Q: What does DFT (PBEsol) give for a (11-20) film of MgCu2Se2 (about 8 Å thick (on the ordered crystal's own axes))?
A: The conduction band minimum below the vacuum level is 4.11 eV.

Task: estimate the DFT (r2SCAN) result for the (11-20) surface of hexagonal ScYCSe (P6_3mc, hexagonal) (3.6 Å thick film).
Answer: conduction band minimum below the vacuum level 2.30 eV

Task: estimate the BEEF-vdW result for the (11-20) surface of BaZnSi (P63/mmc) (4.3 Å film).
Answer: conduction band minimum below the vacuum level 2.58 eV

Q: What does hybrid DFT (HSE06) give for a neutral selenium-on-sulfur antisite defect (Se_{S}) (site 2 of 5) in a sheet of TiHf2S5Se (cell size N_atoms = 27)?
A: The conduction band minimum below the vacuum level is 5.22 eV.